Q: What does PBEsol on HSE06 geometries give for the F–Mg complex (F$_{i}$–Mg$_{Si}$) in 4H-SiC in P6$_{3}$mc, No. 186 (4H polytype, charge 0, spin 1/2, on the quasi-cubic site of Si, about Cs symmetry, nucleus: Si with 4 C at 1.85 to 1.90 Å, 1.85 Å from the atom with the most spin, mean of 2 alike) (remark: the isotropic part lacks core polarization)?
A: The isotropic ²⁹Si hyperfine coupling a is 18.0 MHz and the axial ²⁹Si hyperfine coupling b (A∥ = a + 2b) is 0.02 MHz.